rhombohedral Cr₃TiO₆ in R3, under +3% shear between [11̄00] and [0001] by DFT-LDA => DOS within ~0.2 eV of E_F 0.414 states/eV per atom, near-E_F spin polarization -88.10 %, maximum local spin moment 2.946 μB
trigonal Hf₂S₂SeTe in P3m1 by rev-vdW-DF2 => DOS within ~0.2 eV of E_F 0.341 states/eV per atom
rhombohedral MoV₂TaO₆ in R3 by r²SCAN (remark: doubtful) => DOS within ~0.2 eV of E_F 0.416 states/eV per atom, near-E_F spin polarization 99.61 %, maximum local spin moment 1.810 μB
trigonal Co₂RhRu in P3m1, +0.75% biaxial strain parallel to (0001) by rSCAN => DOS within ~0.2 eV of E_F 1.016 states/eV per atom, ⟨v_F⟩ 3.538 10⁵ m/s, near-E_F spin polarization -18.80 %, maximum local spin moment 1.934 μB
Zr2NSe in R-3m by GGA-PBEsol => DOS within ~0.2 eV of E_F 0.433 states/eV per atom, ⟨v_F⟩ 4.822 10⁵ m/s
orthorhombic VTi₂TaSi₄ in Pmmm by GGA-PBE => DOS within ~0.2 eV of E_F 0.544 states/eV per atom
hexagonal FeNi in P6̄m2, -2.4% [11̄00] uniaxial strain, lateral dimensions fixed by GGA-PBE => DOS within ~0.2 eV of E_F 0.894 states/eV per atom, ⟨v_F⟩ 3.281 10⁵ m/s, near-E_F spin polarization -51.28 %, maximum local spin moment 2.445 μB, E(ε) − E(0) 6.207 meV/atom, uniaxial tensile stress (negative in compression) -6.821 GPa; vs measured: unstrained Fe0.5Ni0.5 (alloy, Fm-3m): ordered moment = 2.6 μB (for Fe, neutron diffraction and magnetometry)
rhombohedral V₂Nb₃N₅ in R3̄m, under 6 GPa by GGA-PBE => DOS within ~0.2 eV of E_F 0.591 states/eV per atom
rutile PdO₂ by DFT-LDA => DOS within ~0.2 eV of E_F 0.772 states/eV per atom
α-Ti by WC => DOS within ~0.2 eV of E_F 1.172 states/eV per atom, ⟨v_F⟩ 2.627 10⁵ m/s
trigonal SnGe₅ in P3m1, under 1.5 GPa by DFT-LDA => DOS within ~0.2 eV of E_F 0.070 states/eV per atom
HfWCN in R3m by vdW-DF-cx => DOS within ~0.2 eV of E_F 0.309 states/eV per atom, ⟨v_F⟩ 6.404 10⁵ m/s